Calculations on the loss of one O atom from adsorbed RuO2 to the Ru(0001) surface, leaving RuO* and O*, at a CO precoverage of 3.9 per nm² (1.02 nm² of surface per periodic cell) with optB88-vdW//rev-vdW-DF2 (remark: this method puts whole depositions too far uphill) yield a ΔE_rxn (species adsorbed separately) of -0.46 eV.